r²SCAN gives HfTiNbAu (space group P4mm) a C_abs/V of a small sphere in water (400–700 nm) of 15 μm²/μm³ and a C_abs/V of a small sphere in water (700–1350 nm) of 5.0 μm²/μm³.
r²SCAN gives BaPd4BiAs2 (space group P4/mmm) a C_abs/V of a small sphere in water (400–700 nm) of 28 μm²/μm³ and a C_abs/V of a small sphere in water (700–1350 nm) of 6.5 μm²/μm³.
r2SCAN+rVV10 gives BaAg2SnTe4 (space group I222) a C_abs/V of a small sphere in water (400–700 nm) of 7.8 μm²/μm³ and a C_abs/V of a small sphere in water (700–1350 nm) of 1.1 μm²/μm³.
r²SCAN predicts that Cu15Zn4Si (space group P4/mmm) has a C_abs/V of a small sphere in water (400–700 nm) of 27 μm²/μm³ and a C_abs/V of a small sphere in water (700–1350 nm) of 1.1 μm²/μm³.